Computed values

Compound, Symmetry, Theory, Remark, Piezoelectric charge constant (d14) [pC/N]
CuCo₄GaS₈, F4̄3m, r²SCAN, signs depend on the cell's orientation, 1.1